Computed values

r²SCAN+rVV10 run on B3-type GaN with cation-site occupancies of 12.5% Zn and 12.5% Ge, zero stress, one Ga36Zn6Ge6N48 special quasirandom structure (SQS) finished: mean Bader charge of Ga = 1.66 e, mean Bader charge of Ge = 2.06 e, mean Bader charge of Zn = 1.11 e, mean Bader charge of N = -1.64 e
HSE06 on r²SCAN geometries run on a-In-Zn-O (cation ratio In:Zn = 1:3), H atom (neighbours Zn at 1.56 Å (which has 3 O); nearest O at 2.61 and 2.67 Å) at interstitial H (charge -1; as H on metal; nearest metals Zn at 1.6 Å, Zn at 2.4 Å, Zn at 2.4 Å, Zn at 2.7 Å and Zn at 3.2 Å) (remark: such values missed their lab check, which had only other elements; a learned potential made the glass; usually not the lowest form at this charge; includes a lasting rearrangement of the glass) finished: quadrupole coupling C_Q of ²H = 0.072 MHz, field-gradient asymmetry η = 0.06